DFT results

[DFT (r2SCAN)] Li4BaCu3 (space group P-62m): energy of formation = 0.1 eV/atom
[DFT (r2SCAN)] Ba2AlSi3 (space group P3m1): energy of formation = -0.4 eV/atom